First-principles data

LDA run on CaSbO2Cl in P2_1/m finished: calculated band-gap energy = 3.13 eV